compound	system	theory	remark	coverage-induced shift of the transition-state energy from its clean-surface value, both relative to the gas phase [eV]
reaction Ni(acac)2* → Ni(CH3C(O)CHC(CH2)O)(acac)* + H* on Ni/Si-terminated NiSi(111) precovered with 2.6 H per nm²	1.54 nm² cell, acac: acetylacetonate	RPBE//rev-vdW-DF2	it binds differently on the clean surface	0.95
the reaction SiH3Cl* → SiH2Cl* + H* on Si-terminated PtSi(011) (axes b < a < c) precovered with 3.8 CH3 per nm²	1.58 nm² cell	rev-vdW-DF2	this method missed its lab check on clean surfaces' barriers; it binds differently on the clean surface	-0.14
the reaction AlH3(N(CH3)3)* → AlH3* + N(CH3)3* on Mo(110) precovered with 10.7 O per nm²	1.12 nm² cell	r²SCAN+rVV10//rev-vdW-DF2	the same calculation in rev-vdW-DF2 missed its lab check on clean surfaces' barriers; the layer has a lower arrangement that the search missed; the layer rearranges into a higher form than its reference, and a lower one may exist; the clean surface was searched harder than the layer; only an estimate, as no saddle converged; further bonds break past the saddle	0.87
the reaction OH* → H* + O* on Ni-terminated δ-Ni2Si(100) (axes b < a < c) precovered with 13.4 Si per nm²	1.05 nm² cell	r²SCAN+rVV10//rev-vdW-DF2	the same calculation in rev-vdW-DF2 missed its lab check on clean surfaces' barriers; the barrier may be too high, as the path starts above the reactants' lowest state	-1.08
NH3* → NH2* + H* step on iridium(111) carrying 2.5 preadsorbed N,N'-dimethylacetamidinate (Me-amd) ligands per nm²	1.61 nm² cell, Me-amd: N,N'-dimethylacetamidinate	r²SCAN+rVV10//rev-vdW-DF2	the same calculation in rev-vdW-DF2 missed its lab check on clean surfaces' barriers; the clean surface's cell may differ in width	0.25
the reaction Ru(C2H5)Cp(CO)2* → Ru(C2H5)(CO)2* + (Cp)* on Ru(10-15) precovered with 1.8 (Cp) per nm²	1.69 nm² cell	r²SCAN+rVV10//rev-vdW-DF2	the same calculation in rev-vdW-DF2 missed its lab check on clean surfaces' barriers; the barrier may be far too high, as the path may not begin at the reactant's lowest pose; DFT didn't follow the whole path; it binds differently on the clean surface; the clean surface's value is doubtful	0.92
reaction Ni(acac)2* → Ni(acac)* + acac* on Al/Ni-terminated NiAl(110) precovered with 4.9 C2H5 per nm²	1.64 nm² cell, acac: acetylacetonate	rev-vdW-DF2	this method missed its lab check on clean surfaces' barriers; the layer rearranges into a higher form than its reference, and a lower one may exist; getting through the layer probably has a higher barrier; DFT didn't follow the whole path; it binds differently on the clean surface; the clean surface's value is doubtful	1.12
splitting of surface-bound Si3H8 into adsorbed SiH3SiH2SiH2 and one hydrogen adatom on the silicon-terminated (112) face of tetragonal MoSi2 precovered with 8.1 chlorine atoms per square nanometer	1.24 nm² cell	RPBE//rev-vdW-DF2	the layer has a lower arrangement that the search missed; the surface itself rearranges; the layer rearranges into a higher form than its reference, and a lower one may exist; may include a further rebuilding of the surface; it binds differently on the clean surface	1.81
the reaction AlH3(N(CH3)3)* → AlH3* + N(CH3)3* on Al/Sc-terminated Al3Sc(111) precovered with 2.5 Me-amd per nm²	2.03 nm² cell, Me-amd: N,N'-dimethylacetamidinate	optB88-vdW//rev-vdW-DF2	the same calculation in rev-vdW-DF2 missed its lab check on clean surfaces' barriers; the layer rearranges into a higher form than its reference, and a lower one may exist; only an estimate, as no saddle converged; the clean surface's cell may differ in width	0.18
the reaction Ti(CH3)Cl3* → Ti(CH3)Cl2* + Cl* on Si-terminated C54-TiSi2(111) precovered with 3.7 N(CH3)2 per nm²	1.36 nm² cell	RPBE//rev-vdW-DF2	the barrier may be far too high, as the path may not begin at the reactant's lowest pose; the saddle has no imaginary mode on a rigid slab; the surface itself rearranges; the layer rearranges into a higher form than its reference, and a lower one may exist; it binds differently on the clean surface	2.38
N2H4 decomposition (N2H4* → 2 NH2*) on Rh(211) predosed with 1.7 EtCp per nm²	1.78 nm² cell	optB88-vdW//rev-vdW-DF2	the same calculation in rev-vdW-DF2 missed its lab check on clean surfaces' barriers; the clean surface's cell may differ in width	0.23
surface step RuCl4* + H* → RuCl3* + HCl* on the Al-terminated RuAl(100) surface carrying 16.7 preadsorbed H per nm²	1.07 nm² cell	RPBE//rev-vdW-DF2	the barrier may be too high, as the path starts above the reactants' lowest state; the layer rearranges into a higher form than its reference, and a lower one may exist; only an estimate, as no saddle converged; the clean surface's value is doubtful; further bonds break past the saddle	1.81